DFT results

Crystal & System & Functional & Remark & Result \\
\hline
substrate-free HfO$_2$ film 8 cation layers thick, cut parallel to the (112) plane of the tetragonal P42/nmc crystal & indexed on a 3.6 × 3.6 × 5.2 Å cell, with 1 × (O replaced by NH) on each face per 36 Å² cell & HSE06 on r2SCAN+rVV10 geometries & this method missed its lab check; it may have no barrier to the lower form; sensitive to the arrangement of H; only metastable; the k-mesh can miss a band edge & E$_{vac}$ − E$_{VBM}$(bulk) averaged over both surfaces 8.03 eV \\
Pca2_1 Hf$_{0.5}$Zr$_{0.5}$O$_2$ (010) slab in vacuum (6 cation layers) & polar axis c, Hf and Zr in alternate planes, with 2 HCl taken up on each face per 27 Å² cell & HSE06 on r2SCAN+rVV10 geometries & this method missed its lab check; sensitive to the arrangement of H; the k-mesh can miss a band edge & E$_{vac}$ − E$_{VBM}$(bulk) averaged over both surfaces 9.52 eV \\
substrate-free ZrO$_2$ film 5 cation layers thick, cut parallel to the (101) plane of the tetragonal P42/nmc crystal & indexed on a 3.6 × 3.6 × 5.2 Å cell, at +3% biaxial strain, bare & one-shot HSE06 on r2SCAN+rVV10 orbitals and geometries & not checked against measurements; it may have no barrier to the lower form; only metastable; the k-mesh can miss a band edge & ionisation potential averaged over the two faces 7.67 eV; average electron affinity (EA) of the top and bottom surfaces 2.19 eV; computed VBM–CBM gap (counting any surface states) 5.47 eV \\